## BrF4Rb5 in R-3m
DD-RSH-CAM with spin-orbit coupling results
computed DD-RSH-CAM direct–fundamental gap difference E_g,dir − E_g: 0.00 eV

## BiCaRb in P4/nmm
DD-RSH-CAM with spin-orbit coupling results
computed DD-RSH-CAM direct–fundamental gap difference E_g,dir − E_g: 0.06 eV

## AgI2Li in Pmc21
DD-RSH-CAM with spin-orbit coupling results
computed DD-RSH-CAM direct–fundamental gap difference E_g,dir − E_g: 0.00 eV

## KAuS in Cmcm
DD-RSH-CAM with spin-orbit coupling results
computed DD-RSH-CAM direct–fundamental gap difference E_g,dir − E_g: 0.17 eV

## CsPbF3 in R3c
DD-RSH-CAM with spin-orbit coupling results
computed DD-RSH-CAM direct–fundamental gap difference E_g,dir − E_g: 0.03 eV

## AsBa3Br3 in Pm-3m
DD-RSH-CAM with spin-orbit coupling results
computed DD-RSH-CAM direct–fundamental gap difference E_g,dir − E_g: 0.00 eV

## Cs2AgBiCl6 double perovskite in Fm-3m
DD-RSH-CAM with spin-orbit coupling results
computed DD-RSH-CAM direct–fundamental gap difference E_g,dir − E_g: 0.52 eV

## LiAg2IBr2 in I-4m2
DD-RSH-CAM with spin-orbit coupling results
computed DD-RSH-CAM direct–fundamental gap difference E_g,dir − E_g: 0.00 eV

## GeO2 in I-42d
DD-RSH-CAM with spin-orbit coupling results
computed DD-RSH-CAM direct–fundamental gap difference E_g,dir − E_g: 0.20 eV

## tetragonal O3PbTi
DD-RSH-CAM with spin-orbit coupling results
computed DD-RSH-CAM direct–fundamental gap difference E_g,dir − E_g: 0.24 eV

## BaO6SnZr2 in R3m
DD-RSH-CAM with spin-orbit coupling results
computed DD-RSH-CAM direct–fundamental gap difference E_g,dir − E_g: 0.35 eV

## Ba2O6PoTi in R-3
DD-RSH-CAM with spin-orbit coupling results
computed DD-RSH-CAM direct–fundamental gap difference E_g,dir − E_g: 0.00 eV

## LaNaSe2 in R-3m
DD-RSH-CAM with spin-orbit coupling results
computed DD-RSH-CAM direct–fundamental gap difference E_g,dir − E_g: 0.58 eV

## CdCs2H4 in I4/mmm
DD-RSH-CAM with spin-orbit coupling results
computed DD-RSH-CAM direct–fundamental gap difference E_g,dir − E_g: 0.36 eV

## CdO2Sr in R-3m
DD-RSH-CAM with spin-orbit coupling results
computed DD-RSH-CAM direct–fundamental gap difference E_g,dir − E_g: 0.46 eV

## LiI in P63mc
DD-RSH-CAM with spin-orbit coupling results
computed DD-RSH-CAM direct–fundamental gap difference E_g,dir − E_g: 0.00 eV

## AlHgS2 in P-1
DD-RSH-CAM with spin-orbit coupling results
computed DD-RSH-CAM direct–fundamental gap difference E_g,dir − E_g: 0.22 eV

## Ba2GeO12Sr2Ti3 in R-3m
DD-RSH-CAM with spin-orbit coupling results
computed DD-RSH-CAM direct–fundamental gap difference E_g,dir − E_g: 0.00 eV

## ClHg3S4Sb in R3
DD-RSH-CAM with spin-orbit coupling results
computed DD-RSH-CAM direct–fundamental gap difference E_g,dir − E_g: 0.04 eV

## Ga2I4Sn in C2/m
DD-RSH-CAM with spin-orbit coupling results
computed DD-RSH-CAM direct–fundamental gap difference E_g,dir − E_g: 0.10 eV

## CsH4O4Sb in C2
DD-RSH-CAM with spin-orbit coupling results
computed DD-RSH-CAM direct–fundamental gap difference E_g,dir − E_g: 0.41 eV

## Br4Ga2Pb in Cmmm
DD-RSH-CAM with spin-orbit coupling results
computed DD-RSH-CAM direct–fundamental gap difference E_g,dir − E_g: 0.06 eV

## Ag2Ba2Te3 in R-3m
DD-RSH-CAM with spin-orbit coupling results
computed DD-RSH-CAM direct–fundamental gap difference E_g,dir − E_g: 0.27 eV

## BeCN2 in I-4m2
DD-RSH-CAM results
computed DD-RSH-CAM direct–fundamental gap difference E_g,dir − E_g: 0.48 eV